Simulation summary

Sc6Zn4CdSi [Cmmm]
functional: PBEsol
elastic Debye temperature θ_D: 367.9 K

Zr2Ta2C3 [C2/m]
functional: PBEsol
elastic Debye temperature θ_D: 507.4 K

SnBi2HfO6 [R3]
functional: PBEsol
elastic Debye temperature θ_D: 191.7 K

LaCuAl [P-6m2]
functional: optB88-vdW
elastic Debye temperature θ_D: 226.1 K

N₂Np [Fm-3m, cubic]
functional: PBEsol
elastic Debye temperature θ_D: 426.3 K

Ca₂GaPt₂ [Immm, orthorhombic]
functional: r²SCAN
elastic Debye temperature θ_D: 257.5 K

NSi [Pnnm, orthorhombic]
functional: r²SCAN
elastic Debye temperature θ_D: 826.8 K

CdLaPS [R-3m, rhombohedral]
functional: PBEsol
elastic Debye temperature θ_D: 262.2 K

F₂TeTh [Pmmn, orthorhombic]
functional: PBEsol
elastic Debye temperature θ_D: 270.3 K

CoNi₂Ta [Pmmn, orthorhombic]
functional: EAM (force field)
elastic Debye temperature θ_D: 367.8 K

CNb [Immm, orthorhombic]
functional: r²SCAN
elastic Debye temperature θ_D: 758.6 K
lab value: CNb (NaCl type, Fm-3m): Debye temperature = 637 K (298 K, diffraction, X-ray Debye-Waller factors)

Au2Ag3 [I4/mmm]
functional: EAM (force field)
elastic Debye temperature θ_D: 201.9 K

AgAlCu₂ [P4/mmm, tetragonal]
functional: PBEsol
elastic Debye temperature θ_D: 322.7 K

ordered EuS₀.₅Te₀.₅ [Pmc2₁, orthorhombic]
functional: PBEsol
elastic Debye temperature θ_D: 193.9 K

AgAl₄Co₂Ni [Pmm2, orthorhombic], same cell size and shape as Co₂NiCuAl₄
functional: r²SCAN
elastic Debye temperature θ_D: 554.8 K

BaBiLi [P6₃/mmc, hexagonal]
functional: r²SCAN
elastic Debye temperature θ_D: 203.6 K

Be₈HfTa₃ [Fmmm, orthorhombic]
functional: PBEsol
elastic Debye temperature θ_D: 557.3 K

Mo₅Ti [Cmmm, orthorhombic], same cell size and shape as HfMo₅
functional: r²SCAN
elastic Debye temperature θ_D: 421.5 K

Ir₂MgNiZn₂Zr₃ [Amm2, orthorhombic]
functional: PBEsol
elastic Debye temperature θ_D: 295.3 K

ScAg2AsS4 [P2/m]
functional: PBEsol
elastic Debye temperature θ_D: 269.6 K

I₄RbTl₃ [Cmmm, orthorhombic]
functional: PBEsol
elastic Debye temperature θ_D: 100.3 K

AuMn₅Pt₄ [P4/mmm, tetragonal]
functional: r²SCAN
remark: not the ground state
elastic Debye temperature θ_D: 306.2 K

ordered Sn₀.₅Ge₀.₅O₂ [Cmmm, orthorhombic]
functional: r²SCAN
elastic Debye temperature θ_D: 638.8 K

FrKNaSb [P-3m1, trigonal]
functional: r²SCAN
elastic Debye temperature θ_D: 130.0 K

Al₂MgTe₄ [Ama2, orthorhombic], same cell size and shape as MgGa₂Te₄
functional: PBEsol
elastic Debye temperature θ_D: 191.3 K

C₂InV₅ [Immm, orthorhombic]
functional: PBEsol
elastic Debye temperature θ_D: 568.1 K

CsKCa2As2 [P4mm]
functional: LDA+SOC
elastic Debye temperature θ_D: 171.7 K

Al₂CuTi [P4/mmm, tetragonal], same cell size and shape as TiPtAl₂
functional: r²SCAN
elastic Debye temperature θ_D: 512.6 K

Ge [P4₃2₁2, tetragonal]
functional: PBEsol
elastic Debye temperature θ_D: 339.9 K
lab value: Ge (Fd-3m): Debye temperature = 374 K (pure)

MoSn₂ [Fddd, orthorhombic]
functional: PBEsol
elastic Debye temperature θ_D: 341.0 K

MgN₅Zr₄ [Immm, orthorhombic]
functional: PBEsol
elastic Debye temperature θ_D: 733.0 K

Ca3Al2P4 [C2/c]
functional: PBEsol
elastic Debye temperature θ_D: 454.2 K